Calculated properties

monoclinic Fr₃YLu₂S₆ (francium yttrium lutetium sulfide) [C2/m]
functional: HSE06
shortest distance from Y to its first shell of neighbours: 2.772 Å
longest distance from Y to its first shell of neighbours: 2.773 Å

tetragonal CZTSe [I-42m]
functional: vdW-DF-cx
energy of formation: -0.29 eV per atom
observed: Cu2ZnSnSe4 (I-4): formation enthalpy = -391.91 kJ/mol (298 K, calorimetry from elements)

orthorhombic PbMgSe₂ (lead magnesium selenide) [Pmmn], [010]–[100] shear strain: +3%
functional: HSE06
calculated smallest direct gap: 1.941 eV

trigonal B₂PAs [P3m1], -1.2% biaxial strain parallel to (0001)
functional: PBEsol
remark: without LO-TO splitting
top optical phonon: 772 cm⁻¹

monoclinic intermetallic Rh₅Ni₄ [C2/m]
functional: PET-OMat-S (machine-learned potential)
shear modulus (Hill average): 100.1 GPa
Young's modulus (Hill average): 259.5 GPa
Poisson's ratio (Hill average): 0.296
longitudinal speed of sound in a polycrystal: 5.639 km/s
transverse speed of sound in a polycrystal: 3.033 km/s
elastic Debye temperature: 432.0 K

trigonal CdHgZnTe₃ (cadmium mercury zinc telluride) [P3m1]
functional: MACE-MPA-0 (machine-learned potential)
energy of formation: -0.38 eV per atom

tetragonal intermetallic CoCuAl₂ [I4/mmm]
functional: WC
volume: 12.1 Å³ per atom

MnAl [Pm-3m]
functional: r2SCAN+SOC
calculated band gap: 0.00 eV